Calculated properties

We ran PBEsol+DMFT at 600 K on Mg4Ti3VN8 (P63/mmc, hexagonal) (double counting: following, bands: pbesol, kelvin: 600) and found that its magnetic ions' share of the states at the poorer edge of the gap by DMFT, taken as 0 if there is no gap or a wide band sets it is 0.00 %.